- NiPd [P4mm]: MACE-MPA-0 (machine-learned potential) bulk modulus 177 GPa